Computed values

Within r2SCAN+rVV10, hafnium titanium tin sulfide (Hf4TiSnS12) in P-1, no. 2 (remark: doubtful: it includes the strain energy of another functional's geometry) is found to have a formation energy referenced to the C2/m phases of Hf2SnS6 and Hf2TiS6 of 12.43 meV atom⁻¹.